Calculated properties

Formula  Symmetry  Case  Theory  Remark  Result
wurtzite AlN  P63mc  complex formed by a titanium dopant on an aluminum site and a gallium dopant on an aluminum site, charge 0, spin 1/2, about C1 symmetry, nucleus: N with 2 Al at 1.87 Å, 1 Ga at 1.93 Å and 1 Ti at 2.05 Å, 2.05 Å from the atom with the most spin  PBEsol on HSE06 geometries  -  ¹⁴N isotropic hyperfine coupling constant -3.42 MHz; axial part b of the ¹⁴N hyperfine interaction (A∥ = a_iso + 2b) 0.92 MHz; C_Q(¹⁴N) 0.97 MHz; spin density integrated over the atom's Voronoi cell 0.029 electrons
polar orthorhombic (Pca21) HfO2 with Y on 6.25% of the cation sites and P on 6.25% of the cation sites  -  fully relaxed, single Hf28Y2P2O64 SQS  LDA  not checked against measurements  unit-cell dimension a 5.206 Å; unit-cell edge b 5.008 Å; c-axis length 5.039 Å
indium impurity at the (11-21)[1-100] symmetric tilt boundary in hexagonal close-packed ruthenium  -  0.84 nm² per solute atom  r²SCAN  not checked against measurements; the host has moments that may be an artifact  ΔE_seg,FS from substitutional bulk Ru, minimum-energy site on either fracture surface, negative if bound -2.99 eV
B–O bond cleavage in B(OH)2-OSi(OH)3 (a borosilicate glass cluster model) by H3PO4 in aqueous solution  -  no additional explicit waters, 1 M etchant, associative alternative to the lowest path found  DLPNO-CCSD(T)/CBS//B3LYP-D4 plus ωB97M-V/SMD solvation  this method missed its lab check  free energy of activation ΔG_act (25 °C, max. rise from reactants or any prior minimum) 60.1 kJ/mol
the aqueous cleavage of the Ga-P bond of Ga(OH)2(H2O)-PH2 (a cluster model of GaP) by H3PO4  -  4 further explicit waters, etchant at 1 mol/L, a path on which the metal first binds the new group  r²SCAN-D4/SMD//B3LYP-D4  this method missed its lab check; the metal has fewer neighbors than in many solids, so may react far more easily than its film; the metal may hold too few waters; ωB97M-V's barriers on metals are below measured ones  free energy of activation ΔG_act (25 °C, max. rise from reactants or any prior minimum) 52.0 kJ/mol; decadic logarithm of the Eyring–Polanyi rate per bond in s⁻¹ at 25 °C with etchant at 1 mol dm⁻³ 3.7
amorphous indium-zinc oxide (1:1 In:Zn)  -  Zn atom (bonded to 4 O; 2.45 Å from the defect) at interstitial H (charge +1; as a hydroxyl; nearest metals Zn at 2.5 Å, Zn at 2.5 Å, Zn at 2.5 Å, In at 2.7 Å and In at 2.8 Å)  LAK on r²SCAN geometries  such values missed their lab check; a learned potential made the glass; includes a lasting rearrangement of the glass  QCC C_Q for Zn-67 -21.3 MHz
monoclinic HfO2  -  complex formed by a niobium dopant on a hafnium site and a calcium dopant on a hafnium site, ground-state configuration in each charge state  HSE  not checked against measurements  transition level ε(-/2-) measured from the VBM 4.28 eV; ∂(ε(-1/-2) − E_VBM)/∂P 18 meV/GPa; pressure coefficient of the (-1/-2) transition level relative to the conduction band, as depth below the CBM -17 meV/GPa
V_Si near the interface of SiO2 on the polar faces of 4H-SiC, model 3  -  SiO2 on Si-face 4H-SiC(0001), interface 1, 5.8 Å deep in the 4H-SiC, site with 4 C neighbours  HSE  one site in one model; the defect moves or rebonds away from this site; includes a wider rearrangement of the stack; this method missed its lab check  trap energy E_T − E_V for the +2/+1 transition, with E_V of 4H-SiC 1.34 eV; (+2/+1) level below E_C of 4H-SiC 1.80 eV; Fermi level above the amorphous SiO2 VBM at which charge states +2 and +1 have equal formation energy 3.78 eV; energy from the +2/+1 transition level up to the amorphous SiO2 CBM 3.69 eV; trap energy E_T − E_V for the +1/0 transition, with E_V of 4H-SiC 2.06 eV; (+1/0) level below E_C of 4H-SiC 1.08 eV
reaction Rh(acac)3* → Rh(CH3C(O)CHC(CH2)O)(acac)2* + H* on Rh(111) predosed with 3.2 C2H5 per nm²  -  1.57 nm² cell, acac: acetylacetonate  harmonic transition-state theory on rev-vdW-DF2  this method missed its lab check on clean surfaces' barriers; may be too fast, as any rise to the separated fragments isn't counted  log10 of the forward rate constant in s⁻¹ at 200 °C 9.1; log10 of the forward rate constant in s⁻¹ at 300 °C 9.8; log10 of the forward rate constant in s⁻¹ at 400 °C 10.3
Si0.5Ge0.5(100)-(2×1), with one Cl on each dimer atom  -  etch step Cl(g) → Cl (on its neighbour Si), with none of the surface's bonds parted (the first reaction of Cl• near the Si-Si back bond of (*GeCl)(*Si)2SiCl), near the site: one Si atom starts bonded to Si at 2.35, Ge at 2.38, Ge at 2.40, Ge at 2.40 Å, 1.22 nm² cell  RPBE//r²SCAN+rVV10  not checked against measurements; one random arrangement of the alloy; without the halogen atom's spin-orbit coupling  binding energy of the reactant on the surface before reaction (negative if bound) -0.13 eV
free-standing (001) slab of antipolar orthorhombic (Pbca) ZrO2 with 6 cation layers  -  indexed on a 10.1 × 5.3 × 5.1 Å cell, bare, doped with 1 Al for Zr and 1 interstitial H per 53 Å² cell, dopants in the middle layers  r²SCAN+rVV10  not checked against measurements; includes a lasting rearrangement of the host  mean Al ECoN 4.9; mean distance from Al to its bonded neighbours 1.857 Å; average net Bader charge per Al atom 2.51 e; nearest Al–H separation 2.37 Å; average change in bond vectors far from the dopants 0.05 Å
AlNi  Pm-3m  constant hydrostatic P = 8 GPa, tension ∥ [100], other σ_ij relaxed, σ and ε referenced to the state under P alone  r²SCAN  past the first instability in r2SCAN  ρv² of the slowest elastic wave at 37.5% elongation -1.3 GPa
the aqueous conversion of [Ni(HO2)(H2O2)(O2)(H2O)3] (octahedral, quartet, ligand bound by 2 O and 1 OH, protonated at O ×2 and coordinated O) to [Ni(HO2)(H2O2)(O2)(H2O)2] (square pyramidal, doublet, ligand bound by 2 O and 1 OH, protonated at O ×2 and coordinated O)  -  balanced by liquid water; ligand, in any protonation state: peroxide  LC-ωPBE-D3(BJ)/SMD//B3LYP-D4 with no outer waters  not checked against measurements; a ligand is largely a radical, so the oxidation state is only formal  standard-state Gibbs free energy change (25 °C) 23.5 kJ/mol
gaseous RuH4  -  name: ruthenium tetrahydride  binary-encounter-Bethe (BEB) theory on G0W0 levels//ωB97X-D3(BJ)  not checked against measurements  k_ion (Maxwellian electrons, k_BT = 2 eV) 4.7e-16 m³/s; k_ion (Maxwellian electrons, k_BT = 3 eV) 3.2e-15 m³/s; k_ion (Maxwellian electrons, k_BT = 5 eV) 1.8e-14 m³/s; k_ion (Maxwellian electrons, k_BT = 10 eV) 7.7e-14 m³/s
aqueous conversion of [Ba(C2H4NO2)(H2O)8]⁺ (capped square antiprismatic, singlet, ligand bound by 1 carboxyl O) to [Ba(C2H4NO2)(H2O)6]⁺ (capped trigonal prismatic, singlet, ligand bound by 1 carboxyl O)  -  balanced by liquid water; ligand, in any protonation state: glycinate  ωB97M-V/SMD//B3LYP-D4 with 12 explicit outer waters and a learned potential's vibrations  not checked against measurements; unsure by about 10 kJ/mol  standard-state Gibbs free energy change (25 °C) 38.0 kJ/mol
SiHCl3 adsorbed on Si-terminated MnP-type RhSi(011) (axes b < a < c) precovered with 3.8 PF3 per nm²  -  in-plane cell area 1.58 nm²  rev-vdW-DF2  -  longest intra-adsorbate Cl-Si bond length 2.05 Å; intra-adsorbate Si–H bond length 1.48 Å